Simulation summary

Compound & Space group & Method & Result \\
\hline
TlNpBr5 & C2/c, No. 15 & r2SCAN+rVV10 & nearest neighbours (Np–Br) 2.69 Å; nearest neighbours (Tl–Br) 3.29 Å \\
Mg3Rh2Ga2 & R-3m, No. 166 & r²SCAN & calculated band gap 0.00 eV \\
Na2Mn(CO3)(PO4) & P21/m & r2SCAN+U & electrons per atom (filled shells, O 2p) 5.0; band centre from the valence band top (filled shells, O 2p) -3.75 eV \\
Tl4UO2(CO3)3 & C2/c, No. 15 & r2SCAN with spin–orbit coupling & valence spin splitting 0.00 meV; valence spin splitting coefficient α 0.00 eV Å; conduction spin splitting 0.00 meV; conduction spin splitting coefficient α 0.00 eV Å \\